Calculated properties

Ga3AgLa2 in P3m1 / r2SCAN meta-GGA (remark: doubtful) / c-axis unscreened plasma energy: 1.232 eV / c-axis resistivity–mean free path product: 117.7 10⁻¹⁶ Ω m²
TiNb2Co in Imm2 / MACE-MPA-0 (machine-learned potential) / atomic volume: 15.8 A^3/atom